Compound	Symmetry	Functional	Result
Zr₉CoPd₉Pb₈Bi	No. 44	DFT-PBEsol	volume 21.2 Å³/atom
NiSc3O6	R3	r2SCAN+U	volume 11.1 Å³/atom
MnTiNbN₂	No. 129	a learned potential, on a structure that the potential relaxed and DFT didn't	volume by a learned potential, on a structure that it relaxed and DFT didn't 10.47 Å³ per atom; formation energy by a learned potential, on a structure that it relaxed and DFT didn't -1.145 eV per atom; energy above rivals by a learned potential, on a structure that it relaxed and DFT didn't 83 meV per atom
Tl₂HgO₂	No. 12	r2SCANh	theoretical band gap 1.94 eV